{"compound": "TiMoSeS", "space_group": "#156", "system": "+1.5% uniaxial strain along [11-20]", "method": "GGA-PBEsol", "theoretical VBM–CBM gap [eV]": 0.00}
{"compound": "MgGa2GeN4", "space_group": "#25", "system": "-1% biaxial strain in the (001) plane", "method": "HSE06@PBE", "theoretical VBM–CBM gap [eV]": 2.35}